First-principles data

According to r²SCAN+rVV10//rev-vdW-DF2, the surface reaction cyclo[CH(SiCl3)CHCHCHCH](ads) → cyclo[CH(SiCl2)CHCHCHCH](ads) + Cl(ads) on Ti5Si3(0001) with mixed Si/Ti termination (remark: the same calculation in rev-vdW-DF2 missed its lab check; run without spin, with rev-vdW-DF2's change with spin added; the program warned about an electronic state) has a forward barrier E_a,fwd, referenced to the adsorbed reactant of 0.58 eV and a transition-state energy referenced to the vapor-phase reactant of -1.81 eV.

According to r²SCAN+rVV10//rev-vdW-DF2, the reaction Cu(P(CH3)3)(Cp)* → Cu(Cp)* + P(CH3)3* on Al-terminated θ-CuAl2(001) precovered with 3.3 (Cp) per nm² (slab area 1.83 × 10⁻¹⁴ cm² per cell) (remark: the same calculation in rev-vdW-DF2 missed its lab check on clean surfaces' barriers; the barrier may be far too high, as the path may not begin at the reactant's lowest pose; the layer rearranges into a higher form than its reference, and a lower one may exist; the search may have missed a lower arrangement of the layer) has a forward barrier E_a,fwd, referenced to the adsorbed reactant of 1.33 eV and a transition-state energy referenced to the vapor-phase reactant of 0.62 eV.

At the rev-vdW-DF2 level, the reaction N2H4* → 2 NH2* on Mo(110) precovered with 12.5 CO per nm² (1.12 nm² cell) (remark: this method missed its lab check on clean surfaces' barriers) shows a forward barrier E_a,fwd, referenced to the adsorbed reactant of 1.32 eV, a reverse activation barrier from the separately adsorbed products of 2.75 eV and a change in apparent activation energy relative to the clean surface, both measured from the gas phase of 1.11 eV.

According to optB88-vdW//rev-vdW-DF2, surface SiH3CH3 splitting into CH3 and SiH3, all adsorbed, on Ni/Si-terminated NiSi(111) precovered with 1.3 iPr-amd per nm² (1.54 nm² cell, iPr-amd: N,N'-diisopropylacetamidinate) (remark: the same calculation in rev-vdW-DF2 missed its lab check on clean surfaces' barriers; an adsorbed state may be short-lived; only an estimate, as no saddle converged) has a forward barrier E_a,fwd, referenced to the adsorbed reactant of 1.44 eV.

According to RPBE//rev-vdW-DF2, the reaction Ru(chd)(CO)3* → Ru(cyclo[CH2CHCHCHCHCH])(CO)3* + H* on Ru(10-15) (chd: 1,3-cyclohexadiene) (remark: the barrier may be far too high, as the path may not begin at the reactant's lowest pose; it probably has a faster way to split) has a forward barrier E_a,fwd, referenced to the adsorbed reactant of 1.72 eV.

According to RPBE//rev-vdW-DF2, the reaction Ni(CH2CHCH2)(Cp)* → Ni(CH2CCH2)(Cp)* + H* on Ni-terminated δ-Ni2Si(100) (axes b < a < c) precovered with 2.9 N(CH3)2 per nm² (slab area 1.05 × 10⁻¹⁴ cm² per cell) (remark: the layer rearranges into a higher form than its reference, and a lower one may exist; an adsorbate's ring lies on the surface, and has nearly left its metal; the reactant is unbound in this method, so this means little) has a forward barrier E_a,fwd, referenced to the adsorbed reactant of 1.28 eV.

At the RPBE//rev-vdW-DF2 level, the reaction Hf(cyclo[CCHCHCHCH])Cp(NH)Cl* → HfCp(NH)Cl* + cyclo[CCHCHCHCH]* on Hf/N-terminated HfN(100) (remark: DFT didn't follow the whole path) shows a forward barrier E_a,fwd, referenced to the adsorbed reactant of 1.24 eV.

According to r²SCAN+rVV10//rev-vdW-DF2, SiH4(ads) → SiH3(ads) + H(ads) on NbSi2(10-12) (Si termination, F precoverage 16.3 nm⁻²) (slab area 1.53 × 10⁻¹⁴ cm² per cell) (remark: the same calculation in rev-vdW-DF2 missed its lab check on clean surfaces' barriers; the surface itself rearranges; it may split as it lands; the layer has a lower arrangement that the search missed; the layer rearranges into a higher form than its reference, and a lower one may exist; may include a further rebuilding of the surface) has a forward barrier E_a,fwd, referenced to the adsorbed reactant of 1.58 eV.

According to rev-vdW-DF2, the reaction CH3CH2OH* → CH3CH2O* + H* on Ir(111) precovered with 7.8 CO per nm² (1.03 nm² cell) (remark: this method missed its lab check on clean surfaces' barriers; the layer rearranges into a higher form than its reference, and a lower one may exist) has a forward barrier E_a,fwd, referenced to the adsorbed reactant of 0.74 eV, a reverse activation barrier from the separately adsorbed products of 0.56 eV and a change in apparent activation energy relative to the clean surface, both measured from the gas phase of 0.27 eV.

At the optB88-vdW//rev-vdW-DF2 level, the surface reaction CH3CH2I* → C2H5* + I* over Rh(111) in the presence of 1.9 adsorbed acac groups per nm² (1.57 nm² cell, acac: acetylacetonate) (remark: the same calculation in rev-vdW-DF2 missed its lab check on clean surfaces' barriers) shows a forward barrier E_a,fwd, referenced to the adsorbed reactant of 0.46 eV and a reverse activation barrier from the separately adsorbed products of 1.87 eV.

According to optB88-vdW//rev-vdW-DF2, the reaction AlH3(N(CH3)3)* → AlH3* + N(CH3)3* on Al/Cu-terminated η2-CuAl(001) (axes b < c < a) (remark: the same calculation in rev-vdW-DF2 missed its lab check; the saddle has no imaginary mode on a rigid slab) has a forward barrier E_a,fwd, referenced to the adsorbed reactant of 1.37 eV and a transition-state energy referenced to the vapor-phase reactant of -0.80 eV.

According to r²SCAN+rVV10//rev-vdW-DF2, the reaction AlH3(N(CH3)3)* → AlH3* + N(CH3)3* on Al-terminated γ-TiAl(110) precovered with 17.5 Al per nm² (slab area 1.37 × 10⁻¹⁴ cm² per cell) (remark: the same calculation in rev-vdW-DF2 missed its lab check on clean surfaces' barriers; the slab's lower magnetic state isn't used) has a forward barrier E_a,fwd, referenced to the adsorbed reactant of 1.07 eV, a transition-state energy referenced to the vapor-phase reactant of -0.50 eV and a change in apparent activation energy relative to the clean surface, both measured from the gas phase of 0.52 eV.

According to r²SCAN+rVV10//rev-vdW-DF2, breakdown of CCHC(CC)CC already adsorbed on Al/Ru-terminated RuAl(110) into CCHCCC* and C2* (remark: the same calculation in rev-vdW-DF2 missed its lab check; the slab's lower magnetic state isn't used) has a forward barrier E_a,fwd, referenced to the adsorbed reactant of 1.25 eV.

At the r²SCAN+rVV10//rev-vdW-DF2 level, the reaction CN* → C* + N* on Ru/Si-terminated CsCl-type RuSi(110) precovered with 14.4 Si per nm² (slab area 0.97 × 10⁻¹⁴ cm² per cell) (remark: the same calculation in rev-vdW-DF2 missed its lab check on clean surfaces' barriers; the surface itself rearranges; an adsorbed state may be short-lived; only an estimate, as no saddle converged) shows a forward barrier E_a,fwd, referenced to the adsorbed reactant of 1.20 eV.

At the RPBE//rev-vdW-DF2 level, H atom transfer from adsorbed CH2CH2NCH2 to the Al-terminated Ni2Al3(10-11) surface, leaving CH2CHNCH2* shows a forward barrier E_a,fwd, referenced to the adsorbed reactant of 0.38 eV.

At the rev-vdW-DF2 level, SiH2I2* scission to SiHI2* + H* on Si-terminated IrSi (011) (axis convention b < a < c) precovered by 7.6 Si nm⁻² (slab area 1.57 × 10⁻¹⁴ cm² per cell) (remark: this method missed its lab check on clean surfaces' barriers) shows a forward barrier E_a,fwd, referenced to the adsorbed reactant of 0.14 eV, a reverse activation barrier from the separately adsorbed products of 2.40 eV and a transition-state energy referenced to the vapor-phase reactant of -0.46 eV.